First-principles data

W₄Pt₅Cu (P4/mmm), (101) face, 10.8 Å thick film; optPBE-vdW; work function φ: 4.97 eV
CoPt₂Ni₄ (R3m), (112̄0) face, 6.5 Å thick film; DFT (LDA); work function φ: 4.69 eV
LiP (P2₁/c), (010) face, 7.4 Å thick film; r2SCAN+rVV10; work function φ: 4.39 eV
Ag₁₃In₂ (P1̄), (110) face, 7.8 Å thick film; TM; work function φ: 4.22 eV
ordered Hf₀.₅Ti₀.₅Ni (R3̄m), (112̄0) face, 8.3 Å thick film; hybrid DFT (HSE06); work function φ: 3.84 eV
Mg₃Zr₂ (R3̄m), (101̄1) face, 11.0 Å thick film; DFT-PBEsol; work function φ: 3.73 eV
LaPt₄CuGa₂ (R3̄m), (112̄0) face, 4.2 Å thick film; r2SCAN+SOC; work function φ: 4.58 eV
TiPdSi (Pnma), (010) surface, 7.5 Å film; r2SCAN+D3(BJ); work function φ: 4.48 eV